{"formula": "beta-V2Zn2O7", "case": "-4.5% biaxial strain in the (001) plane, other dimensions held", "xc": "r2SCAN", "effective mass of electrons [mₑ]": 1.42}